Calculated properties

At the LAK on r2SCAN geometries level, orthorhombic MgZnO₂ (Pmc2₁) doped with Nb at 3.12% of the Mg sites, i.e. 6.6×10²⁰ Nb per cm³ (periodically doped ordered alloy, neutral impurities, r2SCAN cell parameters from before doping, excluding SOC) (remark: not checked against measurements) shows a band center of the lowest majority-spin Nb d-derived CB state above the valence-band maximum of 2.91 eV, a minimum energy of the lowest spin-majority Nb d level in the CB, measured from the valence band maximum of 2.89 eV, an E_top(lowest majority-spin Nb d, CB) − E_VBM of 2.94 eV, an occupancy of the lowest majority-spin Nb d resonance in the conduction band of 100 % and a localisation on the Nb atom of the lowest majority-spin Nb d band in the conduction band of 80 %. According to HISS, Al on Hf's site next to a vacancy of O in monoclinic HfO2 (P21/c) (on the O site with 3 Hf neighbours at a mean 2.08 Å, net spin 0 μB at charge +1 and 1 μB at charge 0) (remark: the host also self-traps holes; such values missed their lab check) has a 0 K emission peak width (FWHM) for capture of a VBM hole by the 0 charge state of 0.52 eV. At the r2SCAN on HSE06 geometries level, the complex formed by titanium incorporated on the magnesium sublattice and nitrogen incorporated on the oxygen sublattice (Ti_{Mg}–N_{O}) in magnesium monoxide (charge -1, spin 1, about C2 symmetry, nucleus: Ti with 1 N at 2.08 Å and 5 O at 2.19 to 2.20 Å, part of the defect and with the most spin) (remark: not checked against measurements) shows a quadrupole coupling constant eQV_zz/h for titanium-47 of 33.1 MHz. According to r²SCAN, a Zn atom (bonded to 5 O; 3.12 Å from the defect) at interstitial H (charge -1; as H on metal; nearest metals Zn at 1.7 Å, Zn at 1.8 Å, Ga at 3.1 Å, Zn at 3.1 Å and Ga at 3.2 Å) in amorphous phase of In-Ga-Zn-O with 3:2:1 cation stoichiometry (remark: not checked against measurements; a learned potential made the glass; usually not the lowest form at this charge; without the cell's charged background, about 0.2 eV higher per unit of positive charge; with the core hole its sign may differ) has a ΔE_B(Zn 1s, initial state) with respect to the pristine-film Zn average of -0.20 eV and an initial-state Zn 1s core-level binding energy shift relative to the same atom in the defect-free structure of 0.02 eV. At the r²SCAN level, the complex formed by carbon incorporated on the sulfur sublattice and carbon incorporated on the sulfur sublattice (C_{S}–C_{S}) in 2H-molybdenum(IV) sulfide (P6₃/mmc, No. 194) (2H polytype, at the measured lattice, charge -1, D3h symmetry, local vibrational mode: the 5th highest of 5, mostly of atoms other than the defect's C and C, in a phonon gap) (remark: its lab check passed, but had no case like this) shows a ¹²C→¹³C isotope shift of the harmonic frequency with both defect C atoms substituted of -0.5 1/cm. According to PBEsol ΔSCF on r2SCAN+rVV10 geometries, a surface W atom (bonded to 10 W, and to C and O of the adsorbate; 0.1 Å above the adsorbate-free surface's top heavy atom) beside the adsorbed product of the step Cu(acac)2 → Cu(acac)* + acac* on uncovered (110) face of tungsten (surface concentration Γ = 0.88 nm⁻²) (remark: its lab check passed, but had no case like this; the product may have lower forms) has a W 4f7/2 binding energy (referenced to the Fermi level, calibrated to one measured line) of 31.42 eV and a W 4f7/2 binding energy shift relative to the substrate peak of 0.03 eV. According to LAK on r2SCAN+rVV10 geometries, 2H-WS₂ (P63/mmc) with 6.25% of the S atoms replaced by I (2.3×10²¹ cm⁻³) (bulk layered host at its undoped r2SCAN+rVV10 lattice constants, regularly spaced neutral dopants, without spin-orbit effects) (remark: the same calculation in HSE06 missed its lab check) has an electron optical mass parallel to c for the rigid-band host at equal carrier concentration of 0.753 m_0 and an optical effective mass normal to c of the undoped host at the same electron density in the rigid-band approximation of 0.602 m_0. At the r2SCAN + transition-state theory with a kT/h prefactor level, a regular O site near the amorphous SiO₂/β-Ga₂O₃(-201) interface (1.4 Å into the amorphous SiO2 from interface 1, total charge +1, reaction: among the atoms of O-H, a step that breaks Ga-O and O-H and forms O-H) (remark: one path at one site in one model; a more direct path may be much lower; not checked against measurements) shows a log10(k_forward [s⁻¹]), ZPE included, at 125 °C of 6.3 and a log10(k_forward [s⁻¹]), ZPE included, at 400 °C of 9.2. According to HSE06 on r2SCAN geometries, an O atom (bonded to 3 Ga; 3.09 Å from the defect) at an O vacancy (charge +2; the missing O was bonded to 3 Ga; nearest metals Ga at 2.1 Å, Ga at 2.5 Å, Ga at 2.8 Å, Ga at 3.1 Å and Ga at 3.2 Å) in a-InGaO (In:Ga = 1:5) (remark: such values missed their lab check; a learned potential made the glass) has a ¹⁷O C_Q of 4.16 MHz. According to r2SCAN on HSE06 geometries, the complex formed by aluminum incorporated on the germanium sublattice and aluminum incorporated on the germanium sublattice (Al_{Ge}–Al_{Ge}) in rutile germanium oxide (charge -1, spin 1/2, about Cs symmetry, nucleus: O with 2 Ge at 1.86 to 1.87 Å and 1 Al at 1.87 Å, 2.65 Å from the atom with the most spin, mean of 2 alike) (remark: in a test radical the isotropic part was over 25% off the all-electron value) has an isotropic ¹⁷O hyperfine constant A_iso of -5.01 MHz and a ¹⁷O dipolar hyperfine coupling T (A∥ = a_iso + 2T) of -6.77 MHz. According to r2SCAN on HSE06 geometries, nickel incorporated on the titanium sublattice (Ni_{Ti}) in rutile titanium(IV) oxide (charge +1, spin 1/2, about C1 symmetry, nucleus: O with 3 Ti at 1.89 to 2.05 Å, 2.78 Å from the atom with the most spin, mean of 2 alike) (remark: this charge is never the stable one; the ground state is unsure; in a test radical the isotropic part was over 25% off the all-electron value) has an isotropic ¹⁷O hyperfine constant A_iso of -5.55 MHz and a ¹⁷O dipolar hyperfine coupling T (A∥ = a_iso + 2T) of -5.07 MHz. According to G0W0@ωB97X-D3(BJ)//ωB97X-D3(BJ), gaseous AsMe2(OSiMe3) (name: dimethyl(trimethylsiloxy)arsine) (remark: not checked against measurements) has a binding energy of occupied level 15, counted from the highest, with levels of like energy grouped of 22.1 eV, a binding energy of occupied level 16, counted from the highest, with levels of like energy grouped of 22.8 eV, a binding energy of occupied level 17, counted from the highest, with levels of like energy grouped of 23.3 eV and a binding energy of occupied level 18, counted from the highest, with levels of like energy grouped of 29.6 eV.